Q: What does PBEsol+SOC give for FeCo<sub>9</sub>Ni<sub>2</sub> [#156]?
A: The magnetic moment per atom is 1.51 μB/atom.

Task: estimate the HSE06+D3(BJ) result for V<sub>3</sub>Se<sub>4</sub>Te<sub>2</sub> [#156] (remark: doubtful: it includes the strain energy of another functional's geometry).
Answer: ΔE<sub>f</sub> -0.66 eV per atom

Task: estimate the PET-OMat-S (machine-learned potential) result for 4H-silicon [#194].
Answer: bulk modulus B 90 GPa
In the lab, Si (Fd-3m) shows a bulk modulus of 98.8 GPa (300 K).

Q: What does WC give for AlAuF<sub>6</sub> [#148] (remark: doubtful: a missing or small moment may come from starting with too little spin, or none)?
A: The electronic DOS in a window of about ±0.2 eV centered on the Fermi energy is 1.285 states/eV per atom.

Task: estimate the PET-OMat-S (machine-learned potential) result for Mg<sub>4</sub>Ag<sub>2</sub>Au<sub>4</sub>InPb [#10].
Answer: ΔE<sub>f</sub> -0.35 eV per atom

Task: estimate the HSE result for TiGeSe [#129] (uniaxially strained by -0.5% along [100]).
Answer: computed bandgap 0.00 eV

Q: What does GGA-PBEsol give for MnFeHfSi<sub>2</sub> [#119]?
A: The shear modulus (VRH average) is 85.63 GPa, the Hill Young's modulus E<sub>H</sub> is 223.4 GPa, the single-crystal elastic constant C11 is 280.9 GPa, the single-crystal elastic constant C12 is 155.3 GPa, the single-crystal elastic constant C13 is 138.0 GPa and the single-crystal elastic constant C33 is 291.5 GPa.

Q: What does r²SCAN give for Pb<sub>3</sub>Si<sub>6</sub>C [#44]?
A: The density is 5.796 g/cm3, the ⟨d<sub>NN</sub>⟩ is 2.366 Å, the lattice parameter a is 3.922 Å, the b-axis length is 3.991 Å, the unit-cell edge length c is 29.37 Å and the mean bond length between the Pb site and its 4 nearest neighbours is 2.595 Å.

Task: estimate the SevenNet-0 (machine-learned potential) result for Sc<sub>4</sub>ZnCuGa<sub>2</sub> [#123].
Answer: single-crystal elastic constant C44 24.47 GPa, Voigt-Reuss-Hill Poisson ratio ν<sub>VRH</sub> 0.410, polycrystalline longitudinal elastic wave velocity v<sub>l</sub> 4.543 km s⁻¹, transverse acoustic velocity v<sub>T</sub> in polycrystalline form 1.774 km s⁻¹ and Debye temperature derived from elastic moduli 226.4 K

Q: What does PET-OMat-S (machine-learned potential) give for Co<sub>2</sub>Al<sub>3</sub> [#164]?
A: The single-crystal elastic constant C44 is 72.27 GPa, the Voigt-Reuss-Hill Poisson ratio ν<sub>VRH</sub> is 0.268, the polycrystalline longitudinal elastic wave velocity v<sub>l</sub> is 6.989 km s⁻¹, the transverse acoustic velocity v<sub>T</sub> in polycrystalline form is 3.937 km s⁻¹ and the Debye temperature derived from elastic moduli is 545.4 K.

Q: What does SG4 give for BaCaZnP2 [Cmc21]?
A: The directionally averaged hole effective mass (harmonic mean) is 0.733 mₑ.

Q: What does HSE give for Cr<sub>3</sub>Au [#65] (remark: not the ground state; doubtful; without LO-TO splitting)?
A: The highest phonon wavenumber at q = 0 (without LO–TO splitting) is 300 cm⁻¹.